Formula & System & Functional & Remark & Barrier to permeation (highest point of the easiest path through the glass, relative to the free gas) [eV] & Barrier to diffusion (highest point of the easiest path through the glass, relative to the lowest site) [eV] \\
\hline
SiO2 (amorphous) & one N2 molecule, at one cell's limiting aperture, a ring window of 9 Si and 9 O atoms, centered 2.58 Å from the closest atom of the undeformed glass, nearest contact N–O 2.75 Å & r²SCAN on r²SCAN+rVV10 geometries & not checked against measurements; a learned potential made the glass & 0.26 & 0.33 \\